- gas-phase reaction TaCl4(OiPr) → TaCl3(OiPr) + Cl: PBE0-D3(BJ) Ta-L bond length in the reactant (L = leaving ligand, bound through Cl) 2.344 Å, overall Wiberg-Mayer bond order between the leaving ligand and the rest of the complex 0.86, relaxed force constant of the breaking bond 198 N/m, atoms-in-molecules (AIM) charge on the leaving ligand in the reactant -0.59 e, electronic dissociation energy to unrelaxed fragments 465 kJ/mol